Calculated properties

Crystal & Case & Functional & Remark & Result \\
\hline
Cl/HfSi(210) (atomic adlayer, Si-terminated substrate, b < c < a) & supercell area of 1.07 nm² & harmonic free energies on rev-vdW-DF2 & not checked against measurements; rough, and ignores reactions; a lower bound, as no denser layer was counted & equilibrium coverage (200 °C, under 10 Pa of Cl2) 9.4 per nm²; equilibrium coverage (300 °C, under 10 Pa of Cl2) 9.4 per nm²; equilibrium coverage (400 °C, under 10 Pa of Cl2) 9.4 per nm² \\
an adlayer of NH3 on Al/Co-terminated CoAl(110) & 0.91 nm² cell & harmonic free energies on RPBE//rev-vdW-DF2 & not checked against measurements; rough, and ignores reactions & equilibrium coverage (200 °C, under 10 Pa of NH3) 0.0 per nm²; equilibrium coverage (300 °C, under 10 Pa of NH3) 0.0 per nm²; equilibrium coverage (400 °C, under 10 Pa of NH3) 0.0 per nm² \\
an adlayer of atomic Cl on Si/Ti-terminated C54-TiSi2(131) (axes a < b < c) & 1.11 nm² cell & harmonic free energies on rev-vdW-DF2 & not checked against measurements; rough, and ignores reactions; a lower bound, as no denser layer was counted & equilibrium coverage (200 °C, under 10 Pa of Cl2) 10.9 per nm²; equilibrium coverage (300 °C, under 10 Pa of Cl2) 10.0 per nm²; equilibrium coverage (400 °C, under 10 Pa of Cl2) 10.0 per nm² \\
adlayer of NH$_{3}$ on the Al termination of Al$_{3}$Ta(110) & supercell area of 1.4 nm² & harmonic free energies on rev-vdW-DF2 & not checked against measurements; rough, and ignores reactions & equilibrium coverage (200 °C, under 10 Pa of NH3) 0.0 per nm²; equilibrium coverage (300 °C, under 10 Pa of NH3) 0.0 per nm²; equilibrium coverage (400 °C, under 10 Pa of NH3) 0.0 per nm² \\